L12 Fe3Ga was studied in LDA, where its D(E) averaged from about 0.4 eV below to about 0.4 eV above EF equals 0.917 states/eV per atom, its spin polarization ratio near the Fermi energy equals -13.65 % and its maximum spin magnetic moment on a single atom equals 2.105 μB. Experiment gives Fe3Ga (Fm-3m) an ordered moment of 2.18 μB (for Fe, 298 K, site D).
A neutral Sr vacancy in SrAg2GaSn (space group I4mm) (25-atom cell) was studied in r²SCAN, where its D(E) averaged from about 0.4 eV below to about 0.4 eV above EF equals 0.443 states/eV per atom.